According to optB88-vdW//r2SCAN+rVV10, bis(cyclopentadienyl)cobalt adsorbed on methylated a-SiO<sub>2</sub> representing SiOCH, with surface densities of 2.8 nm⁻² for Si-CH<sub>3</sub> and 1.4 nm⁻² for OH (in-plane cell area 1.45 nm²) (remark: not checked against measurements; one patch of a glass that a learned potential made; the slab may have a lower form) has an energy change on adsorption of the intact molecule (negative if bound) of -0.83 eV.